Calculated properties

CdBeTe2 (space group I-42d), Cd interstitial (Cd_i) | r2SCAN+rVV10 with HSE06 band edges | unpaired-spin count for q = +2: 0.00 | unpaired-spin count for q = +1: 1 | unpaired-spin count for q = 0: 0.00 | unpaired-spin count for q = -2: 0.00
SrCa6Ag2 (space group C2/m), (20-1) surface, ending in Ca over Ca and Ca | r²SCAN | γ_surf: 0.5 J/m2
Y3Au2Al(100) slab (space group P4/mmm), terminated by 3 Y, with Au2Al beneath | r²SCAN | workfunction: 3.3 eV
spinel ZnSc2O4, N replacing O (N_O) | r2SCAN with HSE06 band edges | (0/+) donor level above the valence band: 1.49 eV | (0/+) donor level below the conduction band: 3.39 eV | (-/0) acceptor level above the valence band: 2.06 eV | (-/0) acceptor level below the conduction band: 2.82 eV
Ag2CdSnSeS3 (space group Cm), Sb replacing Sn (Sb_Sn) | r2SCAN+rVV10 with HSE06 band edges | zero-phonon line for hole capture in charge state 0: 0.81 eV | relaxation energy for hole capture in charge state 0: 0.29 eV | average phonon energy for hole capture in charge state 0: 29 meV | S (Huang–Rhys, lower bound) for h⁺ capture at q = 0: 10.0 | classical hole capture barrier (q = 0): 0.23 eV | PL peak position for radiative hole capture by the 0 charge state: 0.52 eV
SrVO3(11-1) slab (space group P21/m), O-terminated, with 2 O beneath | r2SCAN+U | isotropic surface stress f (tensile positive): 0.2 N/m
Zr2Pt2GaSb (space group I-42d), missing Ga atom (V_Ga) | r2SCAN with HSE06 band edges (remark: further charges may be stable) | unpaired-spin count for q = 0: 3 | unpaired-spin count for q = -1: 2 | unpaired-spin count for q = -2: 1 | unpaired-spin count for q = -3: 0.00
ThOBr (space group R-3m) | r2SCAN+rVV10 | energy of exfoliation: 14.3 meV/Å^2 | E_exfoliation: 34 meV per atom | E_exf (lower-energy stacking): 14.5 meV/Å^2